formula & symmetry & system & functional & result & expt. \\
\hline
SrGa$_{4}$ & I4/mmm, No. 139 & - & PBE & formation energy per atom -0.4 eV per atom & - \\
AlSb & P3m1 & - & HSE06 & theoretical largest spacing between adjacent energy levels near the Fermi level 1.743 eV; theoretical highest occupied to lowest unoccupied eigenvalue gap 1.743 eV & AlSb (sphalerite, F-43m): band gap = 1.58 eV (300 K, indirect) \\
ordered In$_{0.2}$Ga$_{0.8}$P (010) surface & Cm, No. 8 & 7.8 Å film & r2SCAN & mean distance to the closest neighbouring atom 2.350 Å; separation of the film's two opposite outermost atomic planes 6.550 Å; shortest interatomic distance d$_{min}$ 2.314 Å & - \\
ordered Sc$_{0.5}$Ga$_{0.5}$N & P3m1, No. 156 & - & PBEsol & theoretical energy gap 2.2 eV & - \\
HfZrSe2Te2 & Cm & sheet, 1 layer & PBE+D3(BJ) & work function Φ 4.8 eV & - \\
H$_{5}$AsP$_{2}$O$_{10}$ & P$\bar{1}$, No. 2 & - & rev-vdW-DF2 & formation energy per atom -1.6 eV per atom & - \\
ordered Hf$_{0.5}$Zr$_{0.5}$N & C2/m, No. 12 & - & PBEsol & volume 12 A^3/atom & - \\
Ga$_{4}$Al$_{3}$InP$_{8}$ & Pm, No. 6 & - & HSE06 & theoretical energy gap 2.2 eV & - \\
fergusonite yttrium niobate & C2/c, No. 15 & Y$_\text{Nb}^{0}$, 24-atom cell & PBE0@PBE & theoretical largest spacing between adjacent energy levels near the Fermi level 3.589 eV; theoretical highest occupied to lowest unoccupied eigenvalue gap 2.336 eV; total spin magnetic moment of the cell 2 μB; maximum spin magnetic moment on a single atom 0.318 μB & undoped YNbO4 (C2/c): optical gap = 4.3 eV (luminescence excitation spectrum) \\
LaCu$_{2}$ & P6/mmm, No. 191 & Na$_\text{La}$, 1 in 12 & PBEsol & DOS near E$_{F}$ (about ±0.4 eV) 0.630 states/eV per atom & - \\
Cd2MgSe3 & I-4m2 & (100) surface, 4.3 Å film & HSE06@PBE & electron affinity (EA) 3.5 eV & - \\
sodium nitride (Na$_{3}$N) & P6/mmm, No. 191 & O$_\text{N}$, 8.33% O & r2SCAN & lattice parameter a 4.397 Å; unit-cell parameter c 4.728 Å; average distance from the impurity site to the 8 nearest atoms 2.502 Å; atomic volume change ΔΩ/Ω$_{0}$ -0.134 % & - \\